Relaxed structures from a DFT study of these cases:
- an N vacancy with added H near the interface of h-BN on monolayer MoS2
- an N vacancy near the interface of h-BN on monolayer MoS2

They can include metastable forms and reference structures, such as a clean host or a free molecule. Learned potentials proposed many of the starting structures, and made any amorphous part.

A periodic cell (B126HMo26N125S52), relaxed in r2SCAN+rVV10:
330
Lattice="11.4384 0 0 0 19.8119 0 0 0 16.3476" pbc="T T T"
S 0.972 0.358 1.53
S 9.335 1.12 1.53
S 6.254 1.882 1.522
S 3.173 2.643 1.517
S 0.091 3.408 1.515
S 8.452 4.17 1.515
S 5.375 4.932 1.512
S 2.293 5.697 1.51
S 10.649 6.462 1.51
S 7.573 7.224 1.511
S 4.496 7.988 1.512
S 1.413 8.753 1.514
S 9.771 9.514 1.517
S 6.694 10.274 1.518
S 3.614 11.038 1.521
S 0.533 11.8 1.529
S 8.893 12.559 1.531
S 5.812 13.321 1.53
S 2.729 14.082 1.535
S 11.092 14.843 1.545
S 8.014 15.605 1.542
S 4.93 16.366 1.535
S 1.85 17.126 1.539
S 10.214 17.887 1.546
S 7.135 18.65 1.536
S 4.051 19.41 1.529
Mo 7.573 0.619 3.085
Mo 4.492 1.38 3.077
Mo 1.413 2.143 3.074
Mo 9.772 2.905 3.075
Mo 6.692 3.665 3.072
Mo 3.613 4.427 3.068
Mo 0.532 5.191 3.066
Mo 8.891 5.953 3.067
Mo 5.814 6.714 3.067
Mo 2.733 7.477 3.067
Mo 11.09 8.239 3.068
Mo 8.013 9 3.071
Mo 4.934 9.762 3.073
Mo 1.853 10.524 3.076
Mo 10.211 11.284 3.081
Mo 7.132 12.046 3.082
Mo 4.053 12.809 3.083
Mo 0.972 13.571 3.093
Mo 9.331 14.332 3.097
Mo 6.252 15.095 3.091
Mo 3.173 15.858 3.091
Mo 0.093 16.619 3.101
Mo 8.452 17.383 3.099
Mo 5.372 18.145 3.088
Mo 2.294 18.907 3.088
Mo 10.653 19.668 3.093
S 0.978 0.373 4.638
S 9.332 1.135 4.64
S 6.251 1.893 4.634
S 3.172 2.653 4.628
S 0.093 3.417 4.626
S 8.452 4.178 4.626
S 5.373 4.936 4.624
S 2.291 5.698 4.621
S 10.649 6.46 4.622
S 7.573 7.221 4.623
S 4.494 7.982 4.624
S 1.412 8.744 4.626
S 9.771 9.502 4.629
S 6.694 10.264 4.63
S 3.615 11.028 4.632
S 0.533 11.786 4.638
S 8.89 12.545 4.642
S 5.811 13.312 4.64
S 2.736 14.075 4.642
S 4.932 16.368 4.645
S 1.856 17.129 4.644
S 7.129 18.659 4.647
S 4.054 19.42 4.639
S 11.091 14.837 4.657
S 8.009 15.601 4.654
S 10.213 17.894 4.66
B 1.907 16.464 7.762
N 3.313 16.764 7.846
B 1.239 18.433 7.759
N 2.531 19.064 7.81
B 5.25 0.221 7.935
B 2.79 0.67 7.873
B 0.353 1.058 7.888
N 4.151 1.152 7.914
N 1.694 1.593 7.89
B 9.332 1.594 7.936
N 10.703 2.035 7.917
N 8.242 2.552 7.934
B 1.959 3.02 7.949
B 10.958 3.471 7.938
B 8.502 3.972 7.935
N 9.868 4.431 7.936
N 9.034 6.809 7.936
B 9.297 8.231 7.93
B 6.837 8.709 7.946
N 10.658 8.709 7.944
N 8.202 9.178 7.915
B 10.923 10.132 7.935
N 0.843 10.617 7.943
B 8.469 10.599 7.918
B 6.005 11.075 7.936
N 9.832 11.076 7.922
N 7.37 11.539 7.926
B 3.545 11.578 7.937
B 1.106 12.044 7.921
N 4.913 12.027 7.931
N 2.456 12.548 7.91
N 0.022 12.992 7.939
B 5.179 13.441 7.943
B 2.709 13.99 7.881
N 4.091 14.4 7.91
N 1.615 14.994 7.851
B 4.383 15.803 7.925
B 3.638 18.159 7.855
N 4.981 18.622 7.928
N 0.108 19.404 7.872
N 9.069 0.178 7.986
N 6.611 0.682 7.965
B 6.877 2.096 7.952
B 4.417 2.568 7.954
N 5.78 3.04 7.963
N 3.319 3.505 7.982
N 0.872 3.965 7.97
B 6.043 4.457 7.978
B 3.585 4.926 8.019
N 7.408 4.922 7.953
B 1.136 5.39 8.003
N 4.947 5.402 8.017
N 2.494 5.871 8.04
B 10.127 5.857 7.951
N 0.046 6.338 7.987
B 7.669 6.342 7.951
B 5.21 6.822 8.01
B 2.757 7.293 8.036
N 6.574 7.29 7.971
B 0.31 7.761 7.985
N 4.117 7.771 8.03
N 1.668 8.242 8.016
B 4.377 9.194 7.99
B 1.93 9.666 7.981
N 5.742 9.656 7.955
N 3.286 10.149 7.977
B 10.101 12.498 7.951
B 7.637 12.954 7.966
N 8.998 13.424 7.983
N 6.545 13.899 7.992
B 0.283 14.422 7.995
B 6.824 15.309 8.045
N 5.747 16.261 8.007
B 6.049 17.667 7.993
N 7.404 18.133 8.035
B 10.152 19.022 8.034
B 7.697 19.541 8.002
B 9.264 14.832 8.086
N 8.181 15.773 8.125
B 8.472 17.181 8.117
N 10.615 15.304 8.193
N 9.827 17.642 8.224
B 10.828 16.673 8.557
H 0.258 16.952 9.308
B 4.029 1.126 11.249
N 6.753 2.07 11.248
N 4.302 2.542 11.237
B 8.115 2.542 11.25
N 1.851 3.013 11.236
B 5.664 3.014 11.239
B 3.213 3.486 11.234
N 10.838 3.485 11.236
B 0.762 3.957 11.232
N 8.388 3.957 11.236
N 5.936 4.429 11.237
B 9.749 4.429 11.232
N 3.485 4.901 11.232
B 7.298 4.901 11.236
N 1.034 5.373 11.226
B 4.847 5.373 11.235
B 2.396 5.845 11.23
N 10.021 5.845 11.227
N 7.57 6.317 11.234
B 11.383 6.317 11.227
N 5.119 6.789 11.236
B 8.932 6.789 11.231
N 2.668 7.261 11.231
B 6.481 7.261 11.236
N 0.217 7.733 11.228
B 4.03 7.733 11.235
B 1.578 8.205 11.231
N 9.204 8.204 11.232
N 6.753 8.676 11.236
B 10.566 8.676 11.233
N 4.301 9.149 11.236
B 8.115 9.148 11.236
N 1.85 9.621 11.235
B 5.663 9.62 11.237
B 3.212 10.092 11.237
N 10.838 10.092 11.242
B 0.761 10.564 11.245
N 8.386 10.564 11.243
N 5.935 11.036 11.238
N 3.483 11.508 11.242
B 7.297 11.507 11.248
B 4.845 11.979 11.243
N 5.118 0.184 11.254
B 8.932 0.183 11.312
N 2.666 0.654 11.267
B 6.481 0.655 11.262
N 0.216 1.125 11.285
B 1.578 1.598 11.262
N 9.204 1.598 11.269
B 10.566 2.07 11.263
B 9.748 11.036 11.255
N 1.032 11.98 11.266
B 2.393 12.451 11.264
N 10.02 12.451 11.287
N 7.569 12.922 11.267
B 11.381 12.924 11.308
N 5.116 13.394 11.252
B 8.93 13.394 11.307
N 2.664 13.867 11.288
B 6.479 13.866 11.27
B 4.026 14.338 11.272
N 6.75 15.28 11.293
N 4.298 15.752 11.279
B 5.661 16.223 11.281
B 3.208 16.695 11.321
N 5.934 17.638 11.278
N 3.482 18.109 11.295
B 7.297 18.109 11.313
B 4.845 18.581 11.271
B 2.392 19.051 11.316
N 7.57 19.524 11.293
N 0.214 14.338 11.379
B 1.575 14.809 11.358
N 9.201 14.808 11.373
B 10.562 15.28 11.447
B 8.112 15.751 11.352
N 1.847 16.224 11.395
N 8.385 17.166 11.376
B 9.746 17.637 11.448
N 1.032 18.579 11.393
N 10.02 19.052 11.382
B 11.382 19.523 11.358
B 0.755 17.165 11.459
N 10.83 16.693 11.552
N 2.376 5.842 14.422
B 2.647 7.257 14.435
B 4.281 2.541 14.535
B 1.831 3.013 14.518
N 5.643 3.013 14.533
N 3.193 3.485 14.493
B 10.819 3.484 14.529
N 0.742 3.956 14.49
B 8.367 3.956 14.543
B 5.915 4.428 14.509
N 9.729 4.427 14.527
B 3.464 4.899 14.454
N 7.277 4.899 14.529
B 1.015 5.37 14.454
N 4.826 5.371 14.464
B 10.002 5.842 14.509
B 7.549 6.314 14.527
N 11.364 6.313 14.467
B 5.098 6.786 14.472
N 8.912 6.785 14.532
N 6.459 7.257 14.514
B 0.197 7.728 14.479
N 4.009 7.729 14.45
N 1.558 8.2 14.454
B 9.184 8.2 14.544
B 6.732 8.672 14.539
N 10.547 8.671 14.527
B 4.281 9.143 14.495
B 1.83 9.614 14.5
N 5.642 9.615 14.533
N 3.192 10.086 14.51
B 10.818 10.086 14.549
N 0.741 10.558 14.542
B 3.464 11.501 14.55
B 7.55 12.918 14.539
B 5.1 13.389 14.549
N 8.912 13.39 14.54
N 6.461 13.862 14.521
B 9.183 14.805 14.532
B 6.733 15.276 14.509
N 8.094 15.748 14.5
N 5.644 16.219 14.522
B 8.366 17.163 14.518
B 5.916 17.634 14.533
N 7.277 18.106 14.515
B 7.549 19.521 14.543
B 5.099 0.181 14.569
N 8.91 0.181 14.559
B 2.647 0.654 14.598
N 6.46 0.653 14.555
B 0.196 1.125 14.586
N 4.009 1.126 14.577
N 1.558 1.598 14.577
B 9.183 1.596 14.565
B 6.732 2.068 14.553
N 10.546 2.069 14.565
N 8.094 2.54 14.559
N 8.094 9.143 14.567
B 8.367 10.559 14.569
B 5.916 11.03 14.55
N 9.729 11.031 14.572
N 7.278 11.503 14.561
B 1.013 11.974 14.571
N 4.827 11.974 14.553
N 2.375 12.445 14.577
B 10.001 12.447 14.566
N 11.362 12.918 14.581
B 2.648 13.861 14.591
B 0.195 14.334 14.588
N 4.01 14.333 14.57
N 1.558 14.805 14.608
N 10.544 15.277 14.566
B 4.283 15.748 14.567
B 1.83 16.22 14.616
N 3.193 16.691 14.607
B 10.816 16.692 14.578
N 0.739 17.163 14.62
N 9.726 17.635 14.554
B 3.465 18.106 14.605
B 1.012 18.578 14.622
N 4.827 18.577 14.571
B 9.999 19.049 14.573
N 2.375 19.05 14.629
N 11.361 19.522 14.605

A periodic cell (B126HMo26N125S52, charge +1, net moment 1 μB), relaxed in r2SCAN+rVV10:
330
Lattice="11.4384 0 0 0 19.8119 0 0 0 16.3476" pbc="T T T"
S 11.221 0.572 1.536
S 8.141 1.334 1.531
S 5.061 2.095 1.526
S 1.981 2.86 1.523
S 10.34 3.623 1.523
S 7.263 4.383 1.522
S 4.182 5.146 1.52
S 1.1 5.911 1.519
S 9.461 6.673 1.52
S 6.385 7.435 1.521
S 3.302 8.199 1.521
S 0.221 8.962 1.522
S 8.583 9.723 1.524
S 5.505 10.486 1.525
S 2.422 11.247 1.527
S 10.78 12.008 1.532
S 7.702 12.77 1.534
S 4.621 13.531 1.533
S 1.54 14.293 1.539
S 9.899 15.054 1.545
S 6.819 15.816 1.54
S 3.737 16.575 1.539
S 0.66 17.337 1.548
S 9.02 18.099 1.544
S 5.939 18.861 1.535
S 2.859 19.622 1.534
Mo 9.459 0.069 3.093
Mo 6.379 0.831 3.086
Mo 3.302 1.593 3.083
Mo 0.223 2.357 3.081
Mo 8.581 3.116 3.081
Mo 5.501 3.877 3.078
Mo 2.421 4.641 3.076
Mo 10.78 5.404 3.076
Mo 7.702 6.164 3.076
Mo 4.623 6.926 3.076
Mo 1.541 7.69 3.076
Mo 9.901 8.451 3.078
Mo 6.824 9.212 3.079
Mo 3.743 9.974 3.08
Mo 0.662 10.735 3.083
Mo 9.021 11.496 3.086
Mo 5.942 12.258 3.086
Mo 2.862 13.019 3.087
Mo 11.219 13.78 3.095
Mo 8.139 14.543 3.097
Mo 5.06 15.306 3.093
Mo 1.981 16.068 3.1
Mo 10.337 16.83 3.105
Mo 7.258 17.594 3.097
Mo 4.181 18.356 3.091
Mo 1.102 19.118 3.097
S 11.221 0.588 4.642
S 8.138 1.345 4.642
S 5.06 2.104 4.638
S 1.982 2.868 4.635
S 10.341 3.629 4.634
S 7.261 4.387 4.634
S 4.181 5.148 4.632
S 1.1 5.912 4.631
S 9.461 6.672 4.632
S 6.384 7.432 4.633
S 3.301 8.195 4.633
S 0.221 8.956 4.635
S 8.583 9.716 4.637
S 5.503 10.479 4.637
S 2.423 11.239 4.638
S 10.78 11.997 4.643
S 7.699 12.76 4.645
S 4.622 13.524 4.643
S 1.544 14.281 4.646
S 3.745 16.578 4.647
S 5.937 18.87 4.646
S 2.867 19.633 4.643
S 9.898 15.046 4.657
S 6.816 15.813 4.651
S 0.661 17.34 4.661
S 9.015 18.107 4.657
B 4.6 0.381 7.931
N 5.958 0.842 7.949
B 2.153 0.864 7.926
N 3.507 1.318 7.932
B 11.131 1.299 7.942
N 1.048 1.774 7.934
B 10.31 3.664 7.949
N 10.025 8.863 7.94
B 10.294 10.278 7.936
N 0.217 10.758 7.937
N 9.203 11.224 7.938
B 0.483 12.172 7.946
N 1.841 12.659 7.946
B 4.568 13.575 7.943
B 2.116 14.067 7.932
N 3.474 14.534 7.929
N 1.005 15.051 7.937
B 3.777 15.932 7.934
B 1.391 16.397 7.859
N 2.684 16.904 7.911
B 2.987 18.312 7.904
B 0.56 18.835 7.856
N 4.326 18.773 7.921
N 1.887 19.237 7.902
N 8.41 0.353 7.998
B 8.676 1.776 7.962
N 10.043 2.233 7.95
B 6.228 2.261 7.963
B 3.777 2.74 7.967
N 7.591 2.721 7.961
B 1.321 3.203 7.957
N 5.137 3.203 7.983
N 2.681 3.671 7.985
N 0.231 4.138 7.956
B 7.857 4.143 7.974
B 5.405 4.621 8.02
N 9.22 4.607 7.957
B 2.952 5.092 8.023
N 6.767 5.086 8.013
B 0.5 5.56 7.977
N 1.86 6.031 8.019
B 9.487 6.028 7.963
B 7.034 6.504 8.018
N 10.848 6.501 7.961
N 8.396 6.972 7.982
B 2.129 7.449 8.026
B 11.117 7.919 7.961
N 1.039 8.393 7.987
B 8.664 8.389 7.965
B 6.21 8.861 8.02
B 3.756 9.336 8.028
N 7.572 9.332 7.978
B 1.306 9.809 7.973
N 5.117 9.806 8.02
N 2.665 10.286 7.994
B 7.84 10.746 7.955
B 5.386 11.217 7.977
B 2.933 11.7 7.964
N 6.747 11.689 7.957
N 4.294 12.167 7.958
B 9.47 12.635 7.968
B 7.015 13.099 7.962
N 10.834 13.123 7.974
N 8.377 13.574 7.984
N 5.927 14.048 7.96
B 11.086 14.53 8.037
B 6.204 15.456 7.988
N 5.123 16.41 7.959
B 5.407 17.821 7.954
N 6.761 18.291 7.991
N 10.861 19.65 7.95
B 7.041 19.706 7.983
N 4.313 5.56 8.053
B 4.581 6.978 8.062
N 5.942 7.446 8.051
N 3.489 7.921 8.059
B 8.635 14.978 8.062
N 7.56 15.93 8.058
B 7.829 17.339 8.069
B 9.477 19.212 8.054
N 9.997 15.456 8.174
N 9.193 17.809 8.185
B 10.193 16.835 8.422
H 11.259 17.193 8.905
N 2.096 0.831 11.247
N 3.73 2.717 11.249
N 1.279 3.189 11.247
N 0.462 5.548 11.25
N 4.548 0.359 11.252
B 8.36 0.361 11.284
B 5.91 0.833 11.264
B 3.459 1.304 11.252
N 11.084 1.302 11.257
B 1.007 1.776 11.254
N 8.633 1.774 11.262
N 6.182 2.246 11.257
B 9.994 2.248 11.261
B 7.543 2.72 11.261
B 5.092 3.191 11.256
B 2.641 3.663 11.251
N 10.267 3.661 11.251
B 0.19 4.134 11.252
N 7.816 4.133 11.255
N 5.365 4.604 11.254
B 9.177 4.606 11.256
N 2.913 5.076 11.251
B 6.726 5.077 11.257
B 4.275 5.549 11.255
B 1.824 6.02 11.253
N 9.449 6.019 11.254
N 6.998 6.491 11.256
B 10.811 6.492 11.254
N 4.547 6.963 11.254
B 8.36 6.963 11.257
N 2.096 7.435 11.252
B 5.909 7.435 11.258
B 3.458 7.907 11.255
N 11.083 7.907 11.253
B 1.006 8.378 11.254
N 8.632 8.378 11.257
B 9.994 8.849 11.257
N 6.181 8.851 11.257
N 3.73 9.322 11.254
B 7.543 9.321 11.259
N 1.278 9.794 11.254
B 5.091 9.793 11.258
B 2.64 10.264 11.256
N 10.266 10.265 11.258
B 0.189 10.735 11.26
N 7.815 10.737 11.261
N 5.364 11.209 11.256
B 9.176 11.207 11.267
N 2.913 11.681 11.254
B 6.725 11.679 11.264
N 0.462 12.152 11.262
B 4.274 12.151 11.258
B 1.823 12.622 11.262
N 9.449 12.624 11.276
N 6.998 13.096 11.27
B 10.81 13.093 11.284
N 4.546 13.568 11.256
B 8.359 13.566 11.29
N 2.095 14.04 11.259
B 5.908 14.038 11.271
B 3.458 14.51 11.261
N 11.083 14.511 11.301
B 1.006 14.981 11.291
N 8.631 14.982 11.313
N 6.18 15.455 11.278
B 9.992 15.451 11.338
N 3.729 15.927 11.254
B 7.541 15.925 11.309
N 1.278 16.398 11.285
B 5.092 16.398 11.269
B 2.641 16.87 11.269
B 0.189 17.341 11.328
N 7.814 17.341 11.312
N 5.364 17.813 11.264
B 9.174 17.814 11.338
N 2.913 18.285 11.252
B 6.726 18.286 11.288
N 0.462 18.755 11.284
B 4.276 18.758 11.259
B 1.824 19.229 11.266
N 9.45 19.228 11.3
N 6.999 19.7 11.274
B 10.81 19.701 11.29
N 10.264 16.869 11.359
B 4.547 6.965 14.448
N 3.458 7.907 14.449
N 8.36 0.359 14.534
B 11.083 1.304 14.544
B 3.731 2.721 14.547
B 1.28 3.192 14.544
N 5.092 3.192 14.535
N 2.642 3.663 14.521
N 0.191 4.134 14.545
B 7.815 4.136 14.54
B 5.364 4.607 14.494
B 2.914 5.079 14.483
N 6.726 5.079 14.501
B 0.464 5.55 14.525
N 4.275 5.55 14.454
N 1.825 6.021 14.482
B 9.449 6.022 14.546
B 6.998 6.494 14.496
N 10.812 6.493 14.544
N 8.359 6.965 14.531
B 2.097 7.436 14.48
N 5.908 7.436 14.461
B 11.084 7.907 14.548
N 1.008 8.379 14.52
B 6.18 8.851 14.497
B 3.73 9.322 14.485
N 7.542 9.323 14.541
B 1.28 9.793 14.539
N 5.091 9.794 14.497
N 2.641 10.265 14.52
B 5.364 11.208 14.54
B 2.913 11.68 14.549
N 8.361 13.569 14.545
B 11.083 14.512 14.521
N 1.006 14.985 14.523
B 8.633 14.983 14.516
N 9.994 15.456 14.49
N 7.544 15.927 14.515
B 1.278 16.399 14.521
N 2.64 16.871 14.548
B 10.266 16.87 14.484
N 0.189 17.342 14.49
B 7.816 17.341 14.512
N 9.177 17.813 14.483
N 6.727 18.284 14.542
B 0.461 18.757 14.517
B 9.449 19.228 14.509
N 10.81 19.7 14.512
B 4.547 0.361 14.585
B 2.095 0.833 14.565
N 5.909 0.832 14.578
N 3.458 1.305 14.579
N 1.006 1.776 14.555
B 8.632 1.775 14.552
B 6.181 2.248 14.559
N 9.994 2.247 14.555
N 7.543 2.719 14.556
B 10.267 3.663 14.557
N 9.177 4.606 14.553
B 8.632 8.379 14.55
N 9.994 8.851 14.574
B 10.267 10.266 14.582
N 0.19 10.738 14.575
B 7.815 10.737 14.566
N 9.177 11.21 14.586
N 6.726 11.681 14.561
B 0.462 12.153 14.566
N 4.275 12.152 14.556
N 1.824 12.625 14.561
B 9.45 12.625 14.564
B 6.999 13.096 14.56
N 10.812 13.098 14.552
B 4.547 13.568 14.568
B 2.096 14.04 14.554
N 5.91 14.04 14.563
N 3.458 14.512 14.566
B 6.182 15.455 14.55
B 3.73 15.927 14.564
N 5.092 16.398 14.564
B 5.365 17.813 14.567
B 2.912 18.286 14.564
N 4.275 18.757 14.584
N 1.822 19.229 14.55
B 6.999 19.7 14.554

A periodic cell (B126HMo26N125S52, charge +1, net moment 1 μB), relaxed in r2SCAN+rVV10:
330
Lattice="11.4384 0 0 0 19.8119 0 0 0 16.3476" pbc="T T T"
S 2.376 0.105 1.533
S 10.738 0.865 1.529
S 7.655 1.627 1.523
S 4.575 2.392 1.522
S 1.497 3.155 1.521
S 9.857 3.916 1.519
S 6.776 4.679 1.518
S 3.695 5.444 1.519
S 0.619 6.207 1.519
S 8.979 6.969 1.519
S 5.897 7.733 1.52
S 2.817 8.494 1.522
S 11.179 9.256 1.523
S 8.099 10.019 1.525
S 5.017 10.779 1.528
S 1.937 11.539 1.531
S 10.296 12.302 1.532
S 7.215 13.062 1.532
S 4.135 13.822 1.538
S 1.057 14.586 1.543
S 9.414 15.349 1.538
S 6.333 16.108 1.535
S 3.255 16.868 1.542
S 0.177 17.631 1.544
S 8.535 18.392 1.533
S 5.455 19.154 1.53
Mo 8.974 0.363 3.082
Mo 5.895 1.124 3.08
Mo 2.817 1.888 3.079
Mo 11.176 2.65 3.077
Mo 8.096 3.409 3.075
Mo 5.016 4.173 3.075
Mo 1.937 4.936 3.075
Mo 10.298 5.697 3.074
Mo 7.218 6.459 3.075
Mo 4.136 7.222 3.076
Mo 1.058 7.983 3.077
Mo 9.419 8.745 3.078
Mo 6.338 9.507 3.08
Mo 3.257 10.267 3.083
Mo 0.178 11.028 3.085
Mo 8.537 11.791 3.085
Mo 5.456 12.552 3.088
Mo 2.376 13.312 3.095
Mo 10.735 14.076 3.094
Mo 7.653 14.839 3.09
Mo 4.576 15.6 3.096
Mo 1.497 16.362 3.103
Mo 9.853 17.127 3.097
Mo 6.774 17.888 3.088
Mo 3.697 18.65 3.091
Mo 0.617 19.413 3.093
S 2.381 0.118 4.64
S 10.732 0.879 4.637
S 7.654 1.636 4.634
S 4.576 2.398 4.633
S 1.496 3.161 4.631
S 9.856 3.92 4.63
S 6.776 4.68 4.63
S 3.695 5.444 4.631
S 0.618 6.204 4.631
S 8.979 6.965 4.631
S 5.897 7.728 4.633
S 2.816 8.488 4.635
S 11.178 9.248 4.636
S 8.099 10.011 4.637
S 5.018 10.771 4.639
S 1.937 11.528 4.643
S 10.294 12.293 4.643
S 7.216 13.057 4.642
S 4.139 13.817 4.648
S 9.408 15.344 4.645
S 6.337 16.11 4.645
S 8.53 18.403 4.642
S 5.458 19.163 4.641
S 1.056 14.578 4.656
S 3.261 16.873 4.655
S 0.176 17.636 4.658
B 4.667 0.278 7.946
N 8.475 0.3 7.927
B 2.212 0.745 7.932
N 6.026 0.756 7.939
N 3.57 1.21 7.948
B 11.205 1.257 7.932
N 1.131 1.69 7.927
B 1.412 3.118 7.942
N 1.156 8.306 7.934
B 1.435 9.72 7.933
N 2.799 10.189 7.934
N 0.347 10.669 7.939
B 7.167 13.027 7.946
N 8.536 13.515 7.948
B 8.799 14.924 7.943
B 6.34 15.376 7.95
N 7.706 15.86 7.934
B 10.326 16.821 7.873
B 7.932 17.273 7.931
N 9.307 17.767 7.917
N 6.854 18.215 7.933
B 0.559 18.765 7.857
N 1.921 19.099 7.935
B 9.547 19.187 7.913
B 7.113 19.634 7.931
N 10.915 19.633 7.912
B 8.752 1.719 7.956
B 6.305 2.176 7.976
N 10.118 2.181 7.954
B 3.855 2.638 7.967
N 7.667 2.651 7.99
N 5.216 3.111 7.998
N 2.772 3.582 7.961
B 10.398 3.601 7.974
N 0.324 4.059 7.955
B 7.947 4.068 8.027
B 5.498 4.53 8.033
N 9.311 4.537 8.016
B 3.053 5.003 7.981
B 0.603 5.478 7.962
N 4.414 5.473 8.025
N 1.966 5.945 7.96
B 9.59 5.953 8.018
N 10.953 6.42 7.979
B 4.694 6.889 8.024
N 8.503 6.894 8.048
B 2.245 7.362 7.957
N 3.608 7.832 7.981
B 11.231 7.836 7.961
B 8.782 8.308 8.013
B 6.335 8.777 8.019
N 10.144 8.781 7.973
B 3.887 9.245 7.965
N 7.697 9.253 8.01
N 5.249 9.72 7.982
B 10.423 10.195 7.954
B 7.976 10.666 7.97
B 5.529 11.133 7.96
N 9.338 11.146 7.954
B 3.078 11.598 7.952
N 6.891 11.615 7.955
B 0.626 12.079 7.973
N 4.439 12.075 7.956
N 1.989 12.544 7.979
B 9.616 12.557 7.957
N 10.978 13.039 7.99
B 4.716 13.483 7.979
N 6.076 13.967 7.952
N 3.627 14.425 8.045
N 10.195 15.426 7.957
N 5.249 16.318 7.976
B 5.495 17.733 7.963
B 3.049 18.182 8.032
N 4.394 18.671 7.97
N 6.86 5.004 8.061
B 7.141 6.42 8.062
N 6.055 7.363 8.054
B 2.274 13.942 8.057
B 11.265 14.439 8.051
B 3.902 15.831 8.053
N 1.184 14.891 8.177
N 2.806 16.774 8.167
B 1.518 16.243 8.416
H 0.666 16.98 8.894
N 11.252 1.207 11.243
N 8.8 1.679 11.244
N 6.349 2.151 11.25
B 10.162 2.152 11.248
N 1.446 3.094 11.246
N 10.434 3.566 11.246
B 0.357 4.039 11.25
N 9.618 19.133 11.247
N 7.167 19.605 11.248
N 4.716 0.264 11.258
B 8.528 0.266 11.25
N 2.264 0.735 11.254
B 6.077 0.738 11.255
B 3.627 1.209 11.258
B 1.175 1.681 11.252
N 3.898 2.622 11.251
B 7.71 2.624 11.251
B 5.26 3.096 11.254
B 2.808 3.567 11.252
N 7.983 4.037 11.25
N 5.531 4.509 11.253
B 9.344 4.51 11.252
N 3.08 4.981 11.252
B 6.893 4.982 11.255
N 0.629 5.452 11.25
B 4.442 5.453 11.255
B 1.991 5.925 11.254
N 9.617 5.924 11.252
N 7.166 6.396 11.254
B 10.978 6.396 11.254
N 4.714 6.868 11.255
B 8.527 6.868 11.255
N 2.263 7.339 11.254
B 6.076 7.34 11.257
B 3.625 7.811 11.257
N 11.251 7.811 11.254
B 1.174 8.282 11.257
N 8.8 8.283 11.254
N 6.349 8.755 11.255
B 10.162 8.754 11.257
N 3.898 9.226 11.257
B 7.711 9.226 11.257
N 1.447 9.698 11.258
B 5.26 9.697 11.259
B 2.809 10.169 11.262
N 10.435 10.17 11.257
B 0.358 10.64 11.264
N 7.984 10.642 11.255
N 5.533 11.114 11.259
B 9.345 11.112 11.259
N 3.082 11.585 11.269
B 6.894 11.584 11.26
N 0.631 12.057 11.273
B 4.444 12.055 11.271
B 1.993 12.526 11.287
N 9.618 12.529 11.261
N 7.168 13.001 11.258
B 10.98 12.998 11.28
N 4.717 13.472 11.278
B 8.529 13.47 11.262
N 2.266 13.943 11.309
B 6.078 13.943 11.27
B 3.628 14.414 11.306
N 11.253 14.416 11.296
B 1.177 14.883 11.333
N 8.802 14.888 11.258
N 6.351 15.359 11.264
B 10.163 15.357 11.287
N 3.901 15.831 11.308
B 7.712 15.83 11.261
B 5.262 16.302 11.284
B 2.814 16.774 11.333
N 10.437 16.775 11.281
B 0.36 17.245 11.323
N 7.985 17.246 11.25
N 5.534 17.718 11.268
B 9.346 17.718 11.265
N 3.082 18.189 11.296
B 6.895 18.19 11.259
N 0.631 18.66 11.28
B 4.445 18.662 11.278
B 1.994 19.134 11.286
B 10.979 19.605 11.262
N 1.451 16.301 11.353
N 6.892 4.982 14.446
B 7.164 6.397 14.447
B 2.261 0.736 14.546
B 11.248 1.208 14.549
B 8.797 1.681 14.548
B 6.347 2.153 14.536
N 10.159 2.152 14.545
B 3.896 2.624 14.54
N 7.709 2.625 14.519
N 5.258 3.096 14.513
N 2.807 3.567 14.543
B 10.431 3.569 14.528
N 0.355 4.039 14.545
B 7.981 4.04 14.481
B 5.531 4.511 14.478
N 9.342 4.511 14.487
B 3.08 4.983 14.526
B 0.627 5.455 14.542
N 4.441 5.453 14.484
N 1.99 5.925 14.546
B 9.614 5.926 14.488
N 10.976 6.397 14.526
B 4.714 6.868 14.487
N 8.525 6.869 14.459
N 6.074 7.34 14.457
N 3.624 7.811 14.531
B 11.248 7.812 14.55
B 8.797 8.283 14.498
B 6.347 8.754 14.495
N 10.158 8.755 14.54
B 3.896 9.226 14.549
N 7.708 9.227 14.504
N 5.258 9.698 14.532
B 7.98 10.641 14.544
N 1.99 12.531 14.542
N 10.977 13.002 14.533
B 2.261 13.945 14.512
N 3.623 14.417 14.518
B 11.25 14.416 14.506
N 1.172 14.888 14.481
B 8.799 14.887 14.545
N 10.16 15.359 14.507
B 3.895 15.832 14.519
B 1.444 16.303 14.481
N 5.256 16.303 14.549
N 2.805 16.775 14.491
B 10.432 16.774 14.509
N 0.355 17.246 14.482
N 9.343 17.717 14.542
B 3.078 18.189 14.52
B 0.627 18.661 14.511
N 1.988 19.133 14.517
N 10.976 19.604 14.534
B 4.712 0.265 14.564
N 8.526 0.265 14.572
N 6.074 0.737 14.573
N 3.623 1.208 14.555
N 1.172 1.68 14.553
B 1.445 3.096 14.554
B 2.262 7.34 14.554
N 1.172 8.284 14.577
B 1.445 9.699 14.582
N 2.807 10.171 14.578
B 10.432 10.17 14.562
N 0.355 10.643 14.579
B 5.53 11.113 14.556
N 9.342 11.114 14.559
B 3.079 11.586 14.563
N 6.891 11.585 14.561
B 0.628 12.058 14.553
N 4.44 12.058 14.561
B 9.616 12.529 14.553
B 7.164 13.001 14.568
B 4.712 13.473 14.551
N 8.526 13.473 14.558
N 6.074 13.945 14.565
B 6.346 15.36 14.563
N 7.709 15.831 14.562
B 7.981 17.246 14.567
B 5.529 17.718 14.566
N 6.891 18.19 14.585
N 4.439 18.661 14.553
B 9.615 19.133 14.552
B 7.164 19.606 14.581
